Task: estimate the HSE06 hybrid DFT result for In$_{2}$Al$_{4}$P$_{5}$Sb (#156).
Answer: calculated E$_{gap}$ 1.00 eV

Task: estimate the HSE06 hybrid DFT result for Cs2AgAuCl5F (Fmm2).
Answer: calculated E$_{gap}$ 2.09 eV

Q: What does HSEsol give for Cu$_{2}$PbSe$_{2}$Te (#44)?
A: The calculated E$_{gap}$ is 0.00 eV.

Task: estimate the GGA-PBEsol result for LiNaBi2Te4 (P2/m).
Answer: calculated E$_{gap}$ 1.04 eV

Task: estimate the HISS result for Y$_{5}$ScIn$_{2}$O$_{2}$ (#38).
Answer: calculated E$_{gap}$ 0.00 eV

Task: estimate the GW (G0W0@HSE06) result for K5AuAs2 (R-3m).
Answer: calculated E$_{gap}$ 1.93 eV

Task: estimate the HSE06 hybrid DFT result for TiSn2Pt2Te10 (P3m1).
Answer: calculated E$_{gap}$ 0.00 eV

Q: What does DFT-LDA give for Sr$_{2}$Ag$_{2}$PSb (#187)?
A: The calculated E$_{gap}$ is 0.00 eV.

Q: What does HISS give for TiVSi (P4/nmm)?
A: The calculated E$_{gap}$ is 0.00 eV.

Q: What does HSE06 hybrid DFT give for MoReTe$_{4}$ (#187)?
A: The calculated E$_{gap}$ is 0.00 eV.

Q: What does r2SCAN0 give for Ag$_{2}$CdSiSe$_{3}$Te (#8) (at a pressure of 1 GPa)?
A: The calculated E$_{gap}$ is 2.11 eV.

Q: What does HSE06 hybrid DFT give for Sr$_{2}$Bi$_{2}$O$_{7}$ (#12)?
A: The calculated E$_{gap}$ is 2.58 eV.

Task: estimate the PBEsol+DMFT result for TaFeAgO$_{6}$ (#149) (at the lattice parameters of TaRuAgO$_{6}$).
Answer: calculated E$_{gap}$ 0.00 eV

Q: What does HSE06 hybrid DFT give for Co$_{2}$NiPd (#11) (at the lattice parameters of Co$_{2}$NiCu) (remark: doubtful: the cell isn't fully relaxed)?
A: The calculated E$_{gap}$ is 0.00 eV.

Task: estimate the GW (G0W0@r2SCAN) result for SO$_{2}$ (#41) (uniaxial strain ∥ [010]: +2%).
Answer: calculated E$_{gap}$ 7.11 eV

Task: estimate the DFT-LDA result for alpha-tetrathiafulvalene (C$_{6}$H$_{4}$S$_{4}$) (#14) (ε$_{biax}$ = +0.5% in the (001) plane).
Answer: calculated E$_{gap}$ 1.25 eV